DFT results

RPBE run on grain-boundary Ti in fcc Al (Σ13 symmetric tilt, plane (510), axis [001]), solute coverage 0.82 atoms/nm² (remark: the same calculation in r2SCAN missed its lab check) finished: solute segregation energy from its most stable site in bulk Al to the most favourable segregation site (negative for exothermic segregation) = -0.12 eV